Crystal & System & Theory & Remark & Bader net atomic charge of the reacting W at the saddle point [e] & Bader net atomic charge of the reacting C at the saddle point [e] & Bader net atomic charge of the reacting H at the saddle point [e] \\
\hline
clean tungsten (110) surface & reaction Hf(NEtMe)4 → C12H31HfN4* + H* (by C-H scission; Hf(NEtMe)4 = tetrakis(ethylmethylamido)hafnium), A = 1.13 nm² per cell & r²SCAN+rVV10 & crowded by its periodic images & 0.18 & 0.15 & -0.15 \\